Simulation summary

Formula  Case  Functional  Remark  Result
amorphous SiO2 slab carrying 4.1 F atoms per nm² of surface  etch step (*O)SiF3 + H2O(g) → *OH + SiF3(OH)(g) (H2O breaking the last Si-O back bond; once the site has reacted with 2 HF), reaction site: Si, initial bonds to F: 1.56, 1.57 and 1.57 Å, to O: 1.60 Å, bond broken: 1.60 Å, cell area: 1.45 nm²  r2SCAN+rVV10  one edge is a state of the slab's back; one patch of a glass that a learned potential made; one site of one small amorphous model; the surface is metastable, as it has a lower form  vacuum-aligned lowest unoccupied level of the product slab, free of gaseous products -1.99 eV
hydroxylated α-Al2O3(0001), with 15.3 bridging OH per nm²  reaction O-Ta(NtBu)(NEt2)2* + H2O → O-Ta(NtBu)(NEt2)(OH)* + HNEt2 (co-reactant's ligand exchange; following O-H* + Ta(NtBu)(NEt2)3 → O-Ta(NtBu)(NEt2)2* + HNEt2; the grafted Ta is bonded to one O and two OH of the surface), 1.37 nm² cell  HSE06-D3(BJ)//r2SCAN+rVV10  -  lowest unoccupied energy level of the product slab with respect to vacuum, without any gaseous by-product -0.84 eV